Relaxed structures from a DFT study of BCl3 adsorbed on fluorinated α-Al2O3(0001), with 5.1 terminal F and 5.1 bridging F per nm²

They can include metastable forms and reference structures, such as a clean host or a free molecule. Learned potentials proposed many of the starting structures, and made any amorphous part.

A slab (Al56F28O70), relaxed in r2SCAN+rVV10 with the first 42 atoms held:
154
Lattice="12.5758 0 0 -6.2879 10.891 0 0 0 28" pbc="T T F"
F 8.126 1.446 5.001
F 3.639 3.002 5.001
F -0.848 4.56 5
F 7.23 6.113 5.001
F 2.74 7.672 5
F -1.755 9.225 5
F 6.331 10.783 5
Al 0.031 0.167 6.603
Al 8.114 1.724 6.604
Al 3.624 3.28 6.603
Al -0.867 4.836 6.604
Al 7.217 6.391 6.604
Al 2.726 7.947 6.604
Al -1.766 9.503 6.603
F 8.436 0.029 7.319
F 3.944 1.585 7.319
F -0.547 3.14 7.318
F 7.538 4.697 7.318
F 3.046 6.253 7.318
F -1.444 7.808 7.318
F 6.639 9.364 7.318
O 11.106 0.622 7.385
O 1.325 1.072 7.357
O 6.614 2.178 7.385
O 9.409 2.628 7.357
O 2.123 3.734 7.385
O 4.918 4.184 7.357
O -2.368 5.29 7.385
O 0.427 5.74 7.357
O 5.716 6.846 7.385
O -4.065 7.295 7.357
O 1.225 8.402 7.385
O 4.02 8.852 7.357
O -3.267 9.957 7.385
O -0.472 10.407 7.357
Al 5.508 1.033 8.221
Al 1.017 2.589 8.221
Al 9.102 4.145 8.221
Al 4.61 5.701 8.221
Al 0.118 7.257 8.221
Al -4.372 8.813 8.221
Al 3.712 10.369 8.221
Al 2.663 0.469 8.54
Al 10.748 2.023 8.542
Al 6.255 3.581 8.541
Al 1.767 5.141 8.539
Al -2.725 6.697 8.544
Al 5.353 8.249 8.546
Al 0.866 9.803 8.543
O 4.284 0.118 9.451
O 6.816 0.533 9.476
O 9.61 0.908 9.476
O -0.204 1.664 9.466
O 2.32 2.081 9.484
O 5.121 2.461 9.466
O 7.886 3.222 9.479
O 10.402 3.642 9.495
O 0.632 4.008 9.459
O 3.394 4.779 9.462
O 5.927 5.191 9.494
O 8.711 5.566 9.478
O -1.107 6.324 9.471
O 1.425 6.746 9.488
O 4.218 7.121 9.472
O 6.985 7.889 9.472
O -3.07 8.306 9.489
O -0.27 8.676 9.459
O 2.493 9.448 9.469
O 5.017 9.86 9.484
O -4.763 10.233 9.466
Al 0.014 0.003 10.293
Al 8.092 1.556 10.297
Al 3.603 3.123 10.291
Al -0.866 4.672 10.283
Al 7.2 6.245 10.295
Al 2.703 7.792 10.323
Al -1.775 9.358 10.298
Al 5.373 1.038 10.81
Al 0.892 2.579 10.818
Al 8.974 4.144 10.801
Al 4.462 5.703 10.819
Al -0.005 7.258 10.827
Al -4.495 8.809 10.829
Al 3.566 10.353 10.829
O 11.154 0.503 11.623
O 1.102 0.922 11.643
O 3.864 1.701 11.639
O 6.669 2.082 11.629
O -0.636 3.248 11.632
O 2.179 3.625 11.613
O 4.694 4.047 11.638
O 0.199 5.588 11.636
O 5.763 6.732 11.623
O -1.52 7.932 11.615
O 1.284 8.283 11.623
O 3.797 8.705 11.649
O -3.216 9.851 11.63
O -0.702 10.3 11.603
O 8.342 0.138 11.656
O 9.193 2.509 11.697
O 7.49 4.787 11.721
O -2.353 5.169 11.683
O 2.962 6.355 11.667
O 8.293 7.136 11.669
O 6.56 9.466 11.654
Al 2.737 0.566 12.571
Al 10.847 2.095 12.561
Al 6.272 3.672 12.574
Al 1.835 5.225 12.601
Al -2.589 6.838 12.574
Al 5.397 8.354 12.58
Al 0.882 9.875 12.628
Al 7.96 1.523 12.882
Al 3.469 3.104 12.884
Al -0.964 4.693 12.879
Al 7.039 6.249 12.885
Al 2.511 7.761 12.943
Al -1.877 9.353 12.907
Al 6.182 10.882 12.892
F -0.322 8.941 13.642
O 6.858 0.444 13.748
O -0.415 1.513 13.747
O 2.368 1.967 13.72
F 0.598 4.045 13.704
O 5.956 5.085 13.734
O -3.024 8.207 13.716
O 5.063 9.758 13.737
F 9.539 1.023 13.797
F 5.053 2.572 13.772
O 7.628 3.039 13.813
O 10.531 3.514 13.778
O 3.184 4.609 13.766
O -1.33 6.177 13.765
O 1.45 6.589 13.773
F 4.134 7.228 13.813
O 6.75 7.751 13.762
O 2.286 9.309 13.763
F -4.842 10.343 13.818
O -2.23 10.873 13.76
F 8.566 5.691 14.022
Al 8.962 4.021 14.09
Al 5.355 0.855 14.533
Al 0.88 2.404 14.535
Al 4.451 5.538 14.521
Al -4.517 8.653 14.505
Al 3.564 10.209 14.521
Al 0.028 6.618 14.91
F 0.084 5.226 15.828
F -0.131 7.938 15.885
F 5.34 1.244 16.114
F 4.494 5.795 16.128
F -4.537 8.832 16.123
F 3.566 10.537 16.117
F 0.893 2.444 16.157
